First-principles data

When In on Ga's site next to a vacancy of Ga in wurtzite GaN (space group P63mc) (charge -2, spin 1/2, about Cs symmetry, nucleus: Ga with 4 N at 1.93 to 1.96 Å, 3.02 Å from the atom with the most spin) is calculated with r2SCAN on HSE06 geometries, the C_Q(⁶⁹Ga) is -5.08 MHz and the site spin magnetisation (Voronoi-cell integration) is -0.003 electrons.
We ran r2SCAN on HSE06 geometries on C on O's site next to Fe on Ga's site in beta-Ga2O3 (space group C2/m) (charge +1, spin 2, on the Ga site with 6 O at a mean 2.00 Å and the O site with 3 Ga at a mean 1.87 Å, about Cs symmetry, nucleus: Ga with 4 O at 1.83 to 1.86 Å, 3.35 Å from the atom with the most spin, mean of 2 alike) (remark: may be spin-contaminated) and found that its C_Q(⁶⁹Ga) is 16.6 MHz and its site spin magnetisation (Voronoi-cell integration) is 0.007 electrons.